compound; case; theory; remark; result
In2O3 in the amorphous state; "In atom (neighbours O at 2.08, 2.13, 2.15, 2.18 and 2.20 Å; nearest metal In at 3.25 Å; 2.57 Å from the defect) at interstitial H (charge +1; as a hydroxyl; nearest metals In at 2.6 Å, In at 2.6 Å, In at 2.7 Å, In at 3.1 Å and In at 3.3 Å)"; LAK on r2SCAN geometries; "such values missed their lab check, which had only other elements; a learned potential made the glass"; "¹¹⁵In quadrupolar coupling constant C_Q 275 MHz; quadrupolar asymmetry 0.34"
monoclinic ZrO2; Bi at the Zr position, most stable configuration of each charge state; DD-r2SCAN; not checked against measurements; "relaxation volume (charge state +1, electron reservoir at the VBM) 1.4 Å³; ΔV_rel (q = +1, EF = EC) 1.7 Å³; formation energy shift per percent of tensile biaxial (001) strain, q = +1, at EF = EV 16 meV/%; rate of change of formation energy with axial tensile strain, stress applied along [100] only, charge +1, electron chemical potential at the valence band maximum 32 meV/%"
OH-terminated amorphous SiO2 (4.1 OH nm⁻²); reaction O-H* + Si(NCO)4 → O-Si(NCO)3* + HNCO, in-plane cell area 1.45 nm², pressure of the gas 10 Pa; transition-state theory on HSE06-D3(BJ)//r2SCAN+rVV10; "r2SCAN+rVV10 missed its lab check on sticking probabilities; one patch of a glass that a learned potential made; the adsorbed and transition states count from slightly different forms of the surface; the slab has a lower form"; "log10 of the net rate per site in s⁻¹ at 150 °C, for this reaction in the absence of competing ones -5.8; log10 of the net rate per site in s⁻¹ at 250 °C, for this reaction in the absence of competing ones -5.4; log10 of the net rate per site in s⁻¹ at 350 °C, for this reaction in the absence of competing ones -5.1; log10 of the net rate per site in s⁻¹ at 450 °C, for this reaction in the absence of competing ones -4.9"
breaking of the Si-C bond by H2O attack on Si(OH)3-CH3 (a molecular model of low-k organosilicate) in aqueous media; microsolvated by 3 additional waters, in pure water, associative channel; ωB97M-V/C-PCM//B3LYP-D4; "this method missed its lab check; in ωB97M-V/SMD it lies below a neighboring minimum, so is no barrier from that side"; Gibbs free energy of the first transition state (Si-O bond formation and 2 H transfers) relative to the separated reactants at 25 °C 118.3 kJ/mol
ReO3Me adsorbed on hydroxylated α-Al2O3(0001), with 15.3 bridging OH per nm²; not dissociated, surface concentration 0.73E14 cm-2; r2SCAN+rVV10; -; "surface deformation energy 0.27 eV; adsorbate deformation energy 0.44 eV; ΔE_int of the deformed adsorbate and slab -1.69 eV; nonlocal dispersion contribution to the adsorption energy -0.35 eV"
gas-phase reaction In(acac)3 + NH3 → In(NH2)(acac)2 + Hacac; acac: acetylacetonato; transition-state theory on ωB97M(2)//ωB97M-V; "not checked against measurements; the saddle lies below the separated products; the barrier from the reactants' complex may be much higher"; "common logarithm of the pseudo-unimolecular rate constant in s⁻¹ at 200 °C with the co-reactant at 100 Pa -7.2; common logarithm of the pseudo-unimolecular rate constant in s⁻¹ at 300 °C with the co-reactant at 100 Pa -5.5; common logarithm of the pseudo-unimolecular rate constant in s⁻¹ at 400 °C with the co-reactant at 100 Pa -4.3"
β-Si3N4(0001) with 6.0 OH and 6.0 NH per nm²; bis(2,4-dimethylpentadienyl)ruthenium adsorbed, 1.50 nm² cell, gas at 10 Pa; transition-state theory on HSE06-D3(BJ)//r2SCAN+rVV10; "not checked against measurements; the slab has a lower form"; log10 of the equilibrium fractional coverage of the molecular (non-dissociated) precursor state at 250 °C, ignoring its reactions -5.6
initially bare Al(100), after adsorbing 0.8 H per nm²; 1.27 nm² cell; r2SCAN+rVV10; from a provisional projection; "⟨ICOHP⟩ of H–Al bonds, added H bound to 2 Al -3.08 eV; mean H-Al bond order (ICOBI) for added H bonded to 2 Al 0.41"
gas-phase dissociative electron attachment e⁻ + BH2(OMe) → BH2 + OCH3⁻; -; B2GP-PLYP-D3(BJ)//ωB97X-D3(BJ); not checked against measurements; reaction threshold energy from thermochemistry at 0 K 4.46 eV
amorphous InGaZnO4; "O atom (bonded to 1 In, 1 Ga and 1 Zn; 4.00 Å from the defect) at interstitial H (charge -1; as a hydroxyl; nearest metals Ga at 2.4 Å, Zn at 2.6 Å, In at 2.8 Å, Ga at 3.1 Å and Zn at 3.3 Å)"; r²SCAN; "such values missed their lab check; a learned potential made the glass; metals trap two of the electrons, and in HSE06 such forms are almost never as stable as charge +1; includes a lasting rearrangement of the glass"; "NQCC C_Q for ¹⁷O 4.57 MHz; quadrupolar asymmetry 0.57"
surface-bound Si2Cl6 on silicon-terminated tetragonal MoSi2(112); -; r2SCAN+rVV10//rev-vdW-DF2; the same calculation in rev-vdW-DF2 missed its lab check on binding energies; "ΔG_ads (harmonic approximation, 200 °C, 10 Pa) 0.71 eV; ΔG_ads (harmonic approximation, 300 °C, 10 Pa) 0.97 eV; ΔG_ads (harmonic approximation, 400 °C, 10 Pa) 1.22 eV"
hydrogenated amorphous silicon carbide (SiC:H) with 42% H (modelled as Si40C44H60); reaction Si-H + H2O → Si-OH + H2 of one molecule with one Si-H bond, at one 1.49 Å bond picked for a low transition state, with the attacked Si bonded to H at 1.49, C at 1.85, C at 1.93 and C at 1.97 Å, and the leaving H to 1 Si, in the product; r2SCAN+rVV10; the glass is a bond-switching model; r(Si_attacked–O_molecule) 1.67 angstrom
rutile TiO2; (100) film, strain ratio ε/ε_coherent = 50% on MoO2, SG C2; PBEsol; "not checked against measurements; its symmetry isn't settled"; "lowest optical phonon frequency at q = 0 (24-atom cell, no non-analytic correction) 3 cm^-1; maximum zone-center optical frequency ω_max for the 24-atom cell excluding LO-TO splitting 794 cm^-1"
gas-phase ligand-exchange reaction TaCl5 + AlI3 → TaCl4I + AlClI2; -; ωB97X-D3(BJ); -; "d(Ta–I) of the new bond in the first product 2.61 angstrom; MBO(Ta–I) for the new bond in the first product 1.27; first product's Hirshfeld charge on tantalum 0.54 e"
gaseous HfMeF2⁺; singlet, cation of: difluoro(methyl)hafnium; ωB97X-D3(BJ); -; "zero-point energy correction 1.052 eV; lowest normal-mode frequency (harmonic) 113 cm^-1; maximum harmonic wavenumber ν̃_max 3118 cm^-1"
CH3CHCH on Si-terminated Mo3Si(110); -; rev-vdW-DF2; -; "shortest C-Si distance (adsorbate C, surface Si) 1.87 angstrom; shortest C-Mo distance (adsorbate C, surface Mo) 2.43 angstrom; C–H bond length in the adsorbate 1.10 angstrom; longest carbon-carbon bond length in the adsorbate 1.50 angstrom"
sinoite (Si2N2O); vacancy-H pair (V(O)–H(i)), C1-symmetric defect with net charge -2; PBEsol at r2SCAN's lattice; -; d(H–Si) at the defect 1.586 angstrom
cerium-doped Hf0.25Zr0.75O2 in the polar Pca2_1 phase, Ce on 3.12% of cation sites; zero pressure, one Zr24Hf7CeO64 SQS; r2SCAN+rVV10; not checked against measurements; ⟨ε∞⟩ 5.05
rhombohedral BaTiO3; Cu at the Ti position; r2SCAN with HSE06 band edges; "less sure for a partly filled d or f shell; the host's gap is unsure; this method missed its lab check"; "double acceptor level (-1/-2) above Ev 1.59 eV; double acceptor level (-1/-2) below Ec 2.37 eV; triple acceptor level (-2/-3) above Ev 2.81 eV; triple acceptor level (-2/-3) below Ec 1.15 eV"
gaseous AlMe3(OH2); name: aquatrimethylaluminium; ωB97M-V//ωB97X-D3(BJ); not checked against measurements; "first vertical ionization energy 9.13 eV; adiabatic ionization energy 8.05 eV"
gas-phase reaction [InEt]2 → 2 InEt; -; a collision-limit estimate on ωB97M-V//PBE0-D3(BJ); "not checked against measurements; at the collision or kT/h limit"; "upper-limit estimate of log10(k∞ / s⁻¹) at T = 200 °C 13.0; upper-limit estimate of log10(k∞ / s⁻¹) at T = 300 °C 13.1"
bare NiAl(110); "C atom (bonded to 3 H and C; one of 3 alike) of intact adsorbed tBuNH2, coverage 1.08 per nm²"; r2SCAN ΔSCF on r2SCAN+rVV10 geometries; "its lab check passed, but had no case like this; the hole is probably overscreened in this small cell"; C 1s binding energy (referenced to the Fermi level, calibrated to one measured line) 285.11 eV
HF-induced splitting of TaO(OH)2-OTaO(OH)2 (Ta2O5 model cluster) at its Ta–O bond under aqueous conditions; 3 additional explicit water molecules, 1 M etchant, pathway in which the metal first binds the incoming group; r2SCAN-D4/SMD//B3LYP-D4; "this method missed its lab check; the metal has fewer neighbors than in many solids, so may react far more easily than its film; the metal may hold too few waters; ωB97M-V's barriers on metals are below measured ones; forms with a further bridge, which can be much lower, were left out"; "free energy of activation ΔG_act (25 °C, max. rise from reactants or any prior minimum) 92.4 kJ/mol; log10 of the per-bond transition state theory rate in s⁻¹ at 25 °C in 1 M etchant -3.4"
amorphous mixed oxide of indium, gallium and zinc in the atomic proportions 3:1:1; "O atom (bonded to 3 In and 1 Ga; 3.09 Å from the defect) at an O vacancy (charge 0; the missing O was bonded to 2 In and 2 Zn; nearest metals In at 1.7 Å, Zn at 2.1 Å, In at 2.2 Å, Zn at 2.6 Å and Ga at 3.2 Å)"; HSE06 on r2SCAN geometries; "such values missed their lab check; a learned potential made the glass"; NQCC C_Q for ¹⁷O 2.16 MHz